{"formula": "Na2PbHgCl6", "sg": "R3", "xc": "vdW-DF2", "harmonic average of the effective mass of holes over crystal directions [mₑ]": 2.769, "highest zone-center phonon frequency of the computed cell [cm^-1]": 216.7}
{"formula": "SrGaTaO5", "sg": "C2/c", "xc": "r²SCAN+D3(BJ)", "harmonic average of the effective mass of holes over crystal directions [mₑ]": 2.578}
{"formula": "NaLiK2S2", "sg": "C2", "xc": "MS-PBEl", "harmonic average of the effective mass of holes over crystal directions [mₑ]": 1.184}
{"formula": "K2SeI4", "sg": "I4/mmm", "xc": "r²SCAN+SOC", "harmonic average of the effective mass of holes over crystal directions [mₑ]": 3.618}
{"formula": "K2CdSnO4", "sg": "I-4", "xc": "DFT (LDA)", "harmonic average of the effective mass of holes over crystal directions [mₑ]": 1.483}
{"formula": "BaSWO6", "sg": "P3", "xc": "MS0", "remark": "doubtful", "harmonic average of the effective mass of holes over crystal directions [mₑ]": 2.806}
{"formula": "LaSeO", "sg": "I4/mmm", "xc": "DFT-PBEsol", "harmonic average of the effective mass of holes over crystal directions [mₑ]": 0.572, "Hill shear modulus [GPa]": 22.91, "E_VRH [GPa]": 62.27, "C11 [GPa]": 142.3, "C12 [GPa]": 58.37}
{"formula": "BaTiN2", "sg": "P4/nmm", "xc": "mTASK", "harmonic average of the effective mass of holes over crystal directions [mₑ]": 0.836}
{"formula": "Rb2AgRhH6", "sg": "P-3m1", "xc": "DFT (LDA)", "harmonic average of the effective mass of holes over crystal directions [mₑ]": 1.172}
{"formula": "ScIn2AlN4", "sg": "R-3m", "xc": "OFR2", "harmonic average of the effective mass of holes over crystal directions [mₑ]": 0.587}
{"formula": "Ga3AlNP3", "sg": "Pmm2", "xc": "SCAN+rVV10", "harmonic average of the effective mass of holes over crystal directions [mₑ]": 0.275}
{"formula": "CsRbH2I4", "sg": "I422", "xc": "DFT-r2SCAN", "harmonic average of the effective mass of holes over crystal directions [mₑ]": 0.942}
{"formula": "SrLa2ZrO6", "sg": "R3", "xc": "DFT-r2SCAN", "harmonic average of the effective mass of holes over crystal directions [mₑ]": 2.116, "Hill shear modulus [GPa]": 48.30, "E_VRH [GPa]": 126.4, "C11 [GPa]": 223.3, "C12 [GPa]": 119.5}
{"formula": "ZnSeO4", "sg": "I41/a", "xc": "rVV10", "remark": "doubtful", "harmonic average of the effective mass of holes over crystal directions [mₑ]": 3.043}
{"formula": "CdAl2GeN4", "sg": "I-42m", "xc": "DFT-PBEsol", "remark": "doubtful", "harmonic average of the effective mass of holes over crystal directions [mₑ]": 2.142}
{"formula": "K4Li4SeSTe2", "sg": "I4mm", "xc": "HSEsol+SOC", "remark": "doubtful", "harmonic average of the effective mass of holes over crystal directions [mₑ]": 0.696}